{"compound": "L10 NiFe", "space_group": "P4/mmm, #123", "method": "DFT (PBEsol)", "remark": "doubtful", "N(E) within ~0.4 eV of EF [states/eV per atom]": 0.743}
{"compound": "WZrN₂", "space_group": "P6̄m2, #187", "system": "neutral point defect V_Zr, 32-site supercell", "method": "BLYP", "N(E) within ~0.4 eV of EF [states/eV per atom]": 0.406}
{"compound": "TaTiC₂", "space_group": "R3̄m, #166", "system": "point defect Nb_Ta, sublattice concentration 1/7", "method": "rev-vdW-DF2", "N(E) within ~0.4 eV of EF [states/eV per atom]": 0.296}
{"compound": "Ru8CuAl7", "space_group": "I4/mmm", "system": "Zn substituting for Al (site 2 of 3), 1 in 14", "method": "optB86b-vdW", "N(E) within ~0.4 eV of EF [states/eV per atom]": 0.865}
{"compound": "WMoGe2Si2", "space_group": "Cmmm", "method": "r2SCAN+D3(BJ)", "N(E) within ~0.4 eV of EF [states/eV per atom]": 0.148}
{"compound": "AgCu4Al5", "space_group": "Cm", "system": "neutral Al-on-Cu antisite (next to 7 Al and 4 Cu), 30-atom cell", "method": "DFT (PBE)", "N(E) within ~0.4 eV of EF [states/eV per atom]": 0.231}
{"compound": "tungsten(IV) telluride", "system": "point defect Nb_W in a sheet, 25% Nb substitution", "method": "DFT (PBE)", "N(E) within ~0.4 eV of EF [states/eV per atom]": 0.294}
{"compound": "W₂Si₃C₅", "space_group": "R3m, #160", "system": "point defect B_Si (site 2 of 3), sublattice concentration 1/12", "method": "DFT (PBEsol)", "N(E) within ~0.4 eV of EF [states/eV per atom]": 0.262}
{"compound": "ZrMoS4", "space_group": "P-6m2", "system": "neutral Zr-on-Mo antisite, 24-atom cell", "method": "DFT (PBE)", "remark": "doubtful: the average over energy may be far from the value at the Fermi level itself, and can even change the other way", "N(E) within ~0.4 eV of EF [states/eV per atom]": 0.381}
{"compound": "Mn6FeCu", "space_group": "Pm-3", "system": "neutral Cu vacancy, 32-atom cell", "method": "DFT (PBE)", "remark": "doubtful", "N(E) within ~0.4 eV of EF [states/eV per atom]": 1.486}
{"compound": "Li4Na2HgPb", "space_group": "P4/mmm", "system": "neutral Li-on-Hg antisite, 32-atom cell", "method": "DFT (r2SCAN)", "N(E) within ~0.4 eV of EF [states/eV per atom]": 0.364}
{"compound": "ZrHfAl₄C₅", "space_group": "R3m, #160", "system": "neutral point defect V_Al (site 3 of 4), 33-site supercell", "method": "DFT (PBE)", "N(E) within ~0.4 eV of EF [states/eV per atom]": 0.270}
{"compound": "GaInNAs", "space_group": "P3m1, #156", "system": "point defect S_As, 25% S substitution", "method": "DFT (PBEsol)", "N(E) within ~0.4 eV of EF [states/eV per atom]": 0.262}
{"compound": "MoTe2", "system": "sheet", "method": "rSCAN", "N(E) within ~0.4 eV of EF [states/eV per atom]": 0.250}
{"compound": "delta-iron monoselenide", "method": "DFT (PBE)", "N(E) within ~0.4 eV of EF [states/eV per atom]": 1.126, "spin polarization near the Fermi level [%]": -43.98, "largest atomic spin magnetic moment [Bohr magnetons]": 2.270}
{"compound": "AgSbI4", "space_group": "P3m1", "system": "As substituting for Sb, 1 in 4", "method": "PBE+D3(BJ)", "remark": "doubtful: the average over energy may be far from the value at the Fermi level itself, and can even change the other way", "N(E) within ~0.4 eV of EF [states/eV per atom]": 0.473}
{"compound": "Mo₂Hf₂C₃", "space_group": "R3m, #160", "system": "neutral point defect V_Hf (3-fold site), 28-site supercell", "method": "DFT (PBE)", "N(E) within ~0.4 eV of EF [states/eV per atom]": 0.473}
{"compound": "W₄TiHf", "space_group": "F4̄3m, #216", "system": "neutral point defect V_Ti, 24-site supercell", "method": "DFT (r2SCAN)", "N(E) within ~0.4 eV of EF [states/eV per atom]": 0.699}
{"compound": "Ti2NbCN2", "space_group": "Imm2", "system": "P substituting for N (site 2 of 2), 10% P", "method": "DFT (PBEsol)", "N(E) within ~0.4 eV of EF [states/eV per atom]": 0.398}
{"compound": "AlCu", "space_group": "P-1", "system": "neutral Al vacancy (next to 6 Al and 6 Cu), 30-atom cell", "method": "LAK", "N(E) within ~0.4 eV of EF [states/eV per atom]": 0.224}
{"compound": "cadmium germanium diphosphide", "space_group": "R3m, #160", "system": "point defect In_Ge, sublattice concentration 1/7", "method": "rev-vdW-DF2", "N(E) within ~0.4 eV of EF [states/eV per atom]": 0.235}
{"compound": "Pb₄C₃Ge", "space_group": "P4̄3m, #215", "method": "DFT (PBE)", "N(E) within ~0.4 eV of EF [states/eV per atom]": 0.230}
{"compound": "Co₆ZrGe₆", "space_group": "P3̄1m, #162", "system": "point defect Bi_Ge (site 3 of 3), sublattice concentration 1/18", "method": "DFT (PBE)", "N(E) within ~0.4 eV of EF [states/eV per atom]": 0.771}
{"compound": "hcp Mg", "space_group": "P63/mmc", "method": "DFT (PBEsol)", "N(E) within ~0.4 eV of EF [states/eV per atom]": 0.388, "unscreened plasma energy averaged over polarisation directions [eV]": 7.731, "unscreened plasma energy in the basal plane [eV]": 7.547, "intraband plasma frequency ωp (E ∥ c) [eV]": 8.086, "product of resistivity and electron mean free path, averaged over directions [10⁻¹⁶ Ω m²]": 9.484, "basal-plane ρλ [10⁻¹⁶ Ω m²]": 9.799}
{"compound": "cubic Laves phase Co₂Ti", "system": "point defect Pd_Co, sublattice concentration 1/16", "method": "DFT (PBEsol)", "N(E) within ~0.4 eV of EF [states/eV per atom]": 1.399}
{"compound": "TaVGeSi₃", "space_group": "P4mm, #99", "method": "DFT (PBE)", "N(E) within ~0.4 eV of EF [states/eV per atom]": 0.358}
{"compound": "SnIn₃Au₄", "space_group": "Pmm2, #25", "method": "PW91", "N(E) within ~0.4 eV of EF [states/eV per atom]": 0.336}
{"compound": "InIrLi₂", "space_group": "F4̄3m, #216", "method": "DFT (PBE)", "N(E) within ~0.4 eV of EF [states/eV per atom]": 0.318}
{"compound": "Ni₂FeMn", "space_group": "P4/mmm, #123", "method": "DFT (r2SCAN)", "N(E) within ~0.4 eV of EF [states/eV per atom]": 0.645, "spin polarization near the Fermi level [%]": -58.65, "largest atomic spin magnetic moment [Bohr magnetons]": 3.718}
{"compound": "Pt3Au2Ag", "space_group": "Amm2", "method": "revPBE", "N(E) within ~0.4 eV of EF [states/eV per atom]": 0.513}
{"compound": "Ge₇C", "space_group": "P4̄3m, #215", "method": "DFT (PBE)", "N(E) within ~0.4 eV of EF [states/eV per atom]": 0.131, "Voigt–Reuss–Hill shear modulus [GPa]": 47.11, "E_Hill [GPa]": 116.5, "highest Gamma-point phonon wavenumber of the calculated cell [1/cm]": 477.8, "enthalpy of mixing ΔH_mix with respect to pure Fd3̄m germanium and Fd3̄m carbon [meV/atom]": 304.6, "νH": 0.237}
{"compound": "Nb₂Ta₃C₅", "space_group": "I4/mmm, #139", "system": "point defect B_C (next to 4 Nb and 2 Ta), 20% B substitution", "method": "DFT (PBE)", "N(E) within ~0.4 eV of EF [states/eV per atom]": 0.339}